Computed values

SnSiO$_4$ (P2), under biaxial strain of +2.4% in the (010) plane, other dimensions fixed; DFT-LDA; calculated direct band gap 1.959 eV
Cd5HgS6 (P3m1); HSE06@PBE; calculated direct band gap 1.551 eV